gaseous ScCl3(NH3)⁺, doublet, cation of: amminetrichloroscandium
functional: ωB97X-D3(BJ)
largest chlorine–scandium–nitrogen bond angle: 110 degrees